First-principles data

When a Pca2_1 Hf0.5Zr0.5O2 (010) slab in vacuum (2 cation layers) (c-axis polarization, alternating hafnium and zirconium planes, H2O uptake of 2 per 27 Å² per side) is calculated with HSE06 on r²SCAN+rVV10 geometries (remark: not checked against measurements; sensitive to the arrangement of H; the k-mesh can miss a band edge), the electron affinity (from the bulk band edge, mean of both faces) is 2.08 eV.